Formula  Symmetry  Method  Remark  Energy of mixing from NaI and CsI in the Fm-3m structure [meV/atom]
CsNa3I4  Pm-3m  MS2  doubtful: it includes the strain energy of another functional's geometry  127.5